Computed values

Calculations on cubic La3Cu3Sb4 [I-43d, no. 220] (-0.75% (110) biaxial strain) with DFT-r2SCAN yield an optical absorption threshold at 10 per micron of 1.279 eV, an optical reflectivity at a wavelength of 589 nm of 50.10 %, a RI at 589 nm of 4.341, an absorption index k at 589 nm of 2.504, a RI at 193 nm of 1.203 and an absorption index k at 193 nm of 2.165.
Calculations on tetragonal Ba2HfGeO6 [P4/mmm, no. 123] with HSE12s yield an optical absorption threshold at 10 per micron of 6.225 eV, an optical reflectivity at a wavelength of 589 nm of 11.12 %, a RI at 589 nm of 2.001, an absorption index k at 589 nm of 0.000, a RI at 193 nm of 2.486 and an absorption index k at 193 nm of 0.215.
With GW (G0W0 from r²SCAN), we obtain for Sr3Ga3Si2SbO14 [P321] (on the lattice of Ba3Ga3Si2SbO14) an optical absorption threshold at 10 per micron of 6.443 eV, an optical reflectivity at a wavelength of 589 nm of 6.390 %, a RI at 589 nm of 1.677, an absorption index k at 589 nm of 0.000, a RI at 193 nm of 2.010 and an absorption index k at 193 nm of 0.139.
With evGW0@r²SCAN, we obtain for Rb4NaLiB2P4 [Cm] (on the lattice of K4NaLiB2P4) an optical absorption threshold at 10 per micron of 3.852 eV, an optical reflectivity at a wavelength of 589 nm of 14.22 %, a RI at 589 nm of 2.211, an absorption index k at 589 nm of 0.000, a RI at 193 nm of 1.984 and an absorption index k at 193 nm of 1.007.
With HSE12, we obtain for tetragonal AgAl3In2Se8 [P-4, no. 81] an optical absorption threshold at 10 per micron of 3.724 eV, an optical reflectivity at a wavelength of 589 nm of 18.93 %, a RI at 589 nm of 2.541, an absorption index k at 589 nm of 0.000, a RI at 193 nm of 2.576 and an absorption index k at 193 nm of 1.607.
With DFT-r2SCAN, we obtain for tetragonal K2CuAuI6 [I4/mmm, no. 139] an optical absorption threshold at 10 per micron of 0.853 eV, a RI at 193 nm of 2.225 and an absorption index k at 193 nm of 1.001.
With DFT-r2SCAN, we obtain for tetragonal Mg2SnSiAs4 [I-4, no. 82] ((100)-plane biaxial strain: +2%, cell clamped out of plane) an optical absorption threshold at 10 per micron of 2.043 eV, an optical reflectivity at a wavelength of 589 nm of 38.90 %, a RI at 589 nm of 4.212, an absorption index k at 589 nm of 0.639, a RI at 193 nm of 1.466 and an absorption index k at 193 nm of 2.280.
Calculations on orthorhombic Bi2PbO5 [Cmc21, no. 36] with mBJ yield an optical absorption threshold at 10 per micron of 2.852 eV, an optical reflectivity at a wavelength of 589 nm of 18.31 %, a RI at 589 nm of 2.496, an absorption index k at 589 nm of 0.007, a RI at 193 nm of 2.308 and an absorption index k at 193 nm of 1.215.
Calculations on rhombohedral LaAlO3 ([0001], [11-20] shear strain component = +4.5%) with DFT-HSE06 yield an optical absorption threshold at 10 per micron of 6.227 eV, an optical reflectivity at a wavelength of 589 nm of 11.66 %, a RI at 589 nm of 2.037, an absorption index k at 589 nm of 0.000, a RI at 193 nm of 2.761 and an absorption index k at 193 nm of 0.306. When unstrained LaAlO3 (R-3c) is measured, the refractive index is 2 (single crystal, at 611 nm).
With r²SCAN-L, we obtain for monoclinic SrBiO3 an optical absorption threshold at 10 per micron of 1.213 eV, an optical reflectivity at a wavelength of 589 nm of 11.82 %, a RI at 589 nm of 1.975, an absorption index k at 589 nm of 0.329, a RI at 193 nm of 1.750 and an absorption index k at 193 nm of 1.435.
Calculations on tetragonal MnBeZn2S4 [I-42m, no. 121] (at the lattice parameters of MgBeZn2S4) with DFT-PBEsol yield an optical absorption threshold at 10 per micron of 3.137 eV, an optical reflectivity at a wavelength of 589 nm of 22.55 %, a RI at 589 nm of 2.808, an absorption index k at 589 nm of 0.040, a RI at 193 nm of 2.548 and an absorption index k at 193 nm of 1.773.
With DSH, we obtain for cubic K2CaPbI6 [Fm-3m, no. 225] an optical absorption threshold at 10 per micron of 4.905 eV, an optical reflectivity at a wavelength of 589 nm of 9.641 %, a RI at 589 nm of 1.901, an absorption index k at 589 nm of 0.000, a RI at 193 nm of 2.526 and an absorption index k at 193 nm of 1.412.
Calculations on trigonal LaHfSbO6 [P312, no. 149] ((11-20)-plane biaxial strain: +1%, cell clamped out of plane) with DFT-PBEsol yield an optical absorption threshold at 10 per micron of 4.152 eV, an optical reflectivity at a wavelength of 589 nm of 13.23 %, a RI at 589 nm of 2.143, an absorption index k at 589 nm of 0.000, a RI at 193 nm of 2.692 and an absorption index k at 193 nm of 0.765.
Calculations on monoclinic Mg6Cd2Zn4Te3Se9 [Pm, no. 6] with PBE0 yield an optical absorption threshold at 10 per micron of 4.014 eV, an optical reflectivity at a wavelength of 589 nm of 17.46 %, a RI at 589 nm of 2.436, an absorption index k at 589 nm of 0.001, a RI at 193 nm of 2.942 and an absorption index k at 193 nm of 1.702.
With DFT-HSE06, we obtain for tetragonal Mg3BN3 [P4/mmm, no. 123] (+2% (001) biaxial strain) an optical absorption threshold at 10 per micron of 4.604 eV, an optical reflectivity at a wavelength of 589 nm of 12.45 %, a RI at 589 nm of 2.090, an absorption index k at 589 nm of 0.032, a RI at 193 nm of 2.370 and an absorption index k at 193 nm of 0.522.
With DFT-HSE06, we obtain for monoclinic PdGeO3 [C2/m, no. 12] an optical absorption threshold at 10 per micron of 4.368 eV, an optical reflectivity at a wavelength of 589 nm of 13.65 %, a RI at 589 nm of 2.172, an absorption index k at 589 nm of 0.000, a RI at 193 nm of 3.067 and an absorption index k at 193 nm of 1.135.